We ran PBEsol+SOC on Fe$_{2}$Ga$_{2}$Te$_{5}$ (space group P$\bar{3}$m1) (remark: not the ground state) and found that its net magnetic moment μ is 0.69 μB per atom. We ran DFT-HSE06 on Nb$_{3}$Cr$_{5}$ (space group Im$\bar{3}$m) and found that its calculated electronic band gap is 0.00 eV. We ran BEEF-vdW on cobalt monogermanide (space group P6/mmm) and found that its density of states within about 0.2 eV of the Fermi energy is 0.451 states/eV per atom. When Sc$_{2}$In$_{2}$GaN$_{5}$ (space group R3m) (at 10 GPa) is calculated with SCAN, the calculated minimum vertical band gap is 2.599 eV. When Ni$_{5}$CuSb$_{2}$ (space group R$\bar{3}$m) (R$\bar{3}$m ordered phase, 50% dissimilar pairs) is calculated with optPBE-vdW (remark: doubtful: it includes the strain energy of another functional's geometry), the energy relative to the R$\bar{3}$m ordering with 100% unlike pairs is 88.16 meV/atom. We ran DFT-HSE06 on Ag2SnWO6 (space group R3) and found that its ρ is 7.327 g cm⁻³, its mean distance to the closest neighbouring atom is 2.032 Å, its a is 5.397 Å, its unit-cell edge length c is 16.56 Å and its average nearest-neighbor distance at the 6-coordinate Sn site is 2.069 Å. When Cr$_{3}$Pd (space group Pm$\bar{3}$n) is calculated with AM05 (remark: doubtful), the density of states within about 0.2 eV of the Fermi energy is 1.435 states/eV per atom. We ran DFT-r2SCAN on AgCu (space group P4/mmm) (uniaxial strain ∥ [110]: -2.25%) and found that its a is 2.756 Å, its unit-cell edge length c is 3.788 Å, its ρ is 9.896 g cm⁻³, its mean distance to the closest neighbouring atom is 2.695 Å, its minimum distance from Ag to its nearest neighbors is 2.695 Å and its first-shell Ag bond distance (max.) is 2.756 Å. Experiment gives unstrained AgCu (amorphous) a density of 9.75 g/cm³ (metallic glass).